Computed values

crystal & system & method & remark & shift of the vacuum level from the unmodified surface (against the potential deep in the slab) [eV] \\
\hline
initially clean m-HfO$_2$($\bar{1}$11) with an adsorbed HBr density of 10.7 × 10¹⁴ cm⁻² & cell area 1.31 nm² & r2SCAN+rVV10 & a rebuilt layer, which a real surface needn't reach & 1.30 \\
initially unpassivated, dimerized silicon (100) in the buckled p(2×2) structure, after adsorbing 10.2 bromine atoms per nm² & cell area 1.18 nm² & rev-vdW-DF2//r2SCAN+rVV10 & a rebuilt layer, which a real surface needn't reach; r2SCAN+rVV10 missed its lab check on level shifts & 0.54 \\
initially bare α-quartz SiO2(0001), closed by siloxane bridges, after replacing 7.0 O per nm² by 2 F each & 1.44 nm² cell & rev-vdW-DF2//r2SCAN+rVV10 & a rebuilt layer, which a real surface needn't reach & 0.58 \\
β-Si3N4(0001) with 6.0 NH2 and 6.0 NH per nm², after adsorbing 2.7 HCl per nm² & 1.50 nm² cell & RPBE//r2SCAN+rVV10 & - & 1.29 \\
ZrO$_2$($\bar{1}$11) (monoclinic, initially bare) after O → S substitution at 0.8 nm⁻² & cell area 1.33 nm² & rev-vdW-DF2//r2SCAN+rVV10 & - & 0.25 \\
AlN (10$\bar{1}$0) surface, bare before adsorption, with 8.6 × 10¹⁴ H atoms/cm² adsorbed & cell area 0.93 nm² & r2SCAN+rVV10 & - & 0.80 \\
initially bare a-InGaZnO$_4$ after replacement of 6.0 O/nm² with Br (2 Br per O replaced) & cell area 1.16 nm² & HSE06//r2SCAN+rVV10 & a rebuilt layer, which a real surface needn't reach; one patch of a glass that a learned potential made & 0.66 \\
initially bare Si0.5Ge0.5(100), with buckled dimers (p(2×2)), after adsorbing 13.1 F per nm² & cell area 1.23 nm² & HSE06//r2SCAN+rVV10 & a rebuilt layer, which a real surface needn't reach; one random arrangement of the alloy; r2SCAN+rVV10 missed its lab check on level shifts & 1.38 \\
a rearranged form of fluorinated β-Ga2O3(010), with terminal F and bridging F, after adsorbing 5.8 HF per nm² & 1.37 nm² cell & RPBE//r2SCAN+rVV10 & a rebuilt layer, which a real surface needn't reach & -1.76 \\
initially clean MgO(100) with 0.7 nm⁻² of O replaced, each by 2 F & cell area 1.41 nm² & rev-vdW-DF2//r2SCAN+rVV10 & - & 0.40 \\
Al$_2$O$_3$ (amorphous, OH-terminated, rearranged) with Cl substituted for OH at an areal density of 3.6 nm⁻² & cell area 1.11 nm² & RPBE//r2SCAN+rVV10 & a rebuilt layer, which a real surface needn't reach; one patch of a glass that a learned potential made & 2.30 \\
F-substituted anatase TiO$_2$(101), with 0.9 O/nm² of the initially bare surface replaced by 2 F per O & cell area 1.16 nm² & r2SCAN+rVV10 & - & 0.38 \\
initially bare Ge(100), with buckled dimers (p(2×2)), after adsorbing 1.6 F per nm² & 1.28 nm² cell & r2SCAN+rVV10 & this method missed its lab check on level shifts & 0.57 \\
H-adsorbed bixbyite-phase In$_2$O$_3$(111) (surface density 6.8 H nm⁻², no preadsorbed species) & cell area 1.78 nm² & r2SCAN+rVV10 & a rebuilt layer, which a real surface needn't reach; electrons probably enter the slab's conduction band, so it's sensitive to the cell and method & -0.95 \\
initially bare wurtzite ZnO(10$\bar{1}$0) with 8.9 O per 100 Å² each replaced by 2 F & cell area 1.34 nm² & r2SCAN+rVV10 & - & 1.77 \\